SiO2 on (110)-oriented Si, mean line of the regular Si atoms inside the amorphous SiO2 in a stack / HSE06 ΔSCF (remark: one small model of the interface; includes this model's interface dipole) / E_B(Si 2p) relative to E_VBM(Si), calibrated to one measured peak 103.04 eV
metal-insulator-metal stack of amorphous HfO2 and amorphous SiO2 with TiN(001) electrodes (oxygen excess of 1.7 nm⁻²), Si atom (bonded to 3 O at 1.60 to 1.61 Å and 1 F at 1.63 Å; bonded to the added F; 3.6 Å into the amorphous SiO2 from the electrode's outer plane) at F on O's site (2.1 Å into the amorphous SiO2 from the electrode's outer plane) in a stack / PBEsol ΔSCF on r2SCAN geometries (remark: atoms' shifts narrowly missed their lab check; one small model of the interface; the oxide's binding energies are probably too high) / Si 2p core-electron binding energy (CEBE) from the Fermi level, with one-line calibration to experiment 103.95 eV
SiO2 layer on the 4H-SiC(11-20) surface, mean line of the regular Si atoms inside the 4H-SiC in a stack / PBEsol ΔSCF on HSE06 geometries (remark: one small model of the interface) / E_B(Si 2p) relative to E_VBM(4H-SiC), calibrated to one measured peak 99.81 eV